{"compound": "MoNiAu2", "space_group": "No. 99", "method": "PET-OMat-S (machine-learned potential)", "bulk modulus B [GPa]": 165}